DFT results

Calculations on wurtzite beryllium selenide with PBEsol+D3(BJ) (remark: doubtful: it includes the strain energy of another functional's geometry) yield an energy relative to the zinc blende structure of 2.76 meV/atom.
With r2SCAN meta-GGA, we obtain for wurtzite BAs (P63mc) an energy relative to the zinc blende structure of 11.69 meV/atom.
With MS2, we obtain for wurtzite BP (P63mc) an energy relative to the zinc blende structure of 14.14 meV/atom.
With WC, we obtain for wurtzite magnesium selenide (No. 186) (remark: doubtful: it includes the strain energy of another functional's geometry) an energy relative to the zinc blende structure of -5.85 meV/atom.
Calculations on BeTe (beryllium telluride) (No. 136) with GFN1-xTB (tight binding) yield an energy relative to the zinc blende structure of 102.1 meV/atom.